Computed values

We ran rev-vdW-DF2 on HBr adsorbed on Si-terminated tetragonal WSi2(112) and found that its intra-adsorbate Br–H bond length is 1.47 Å.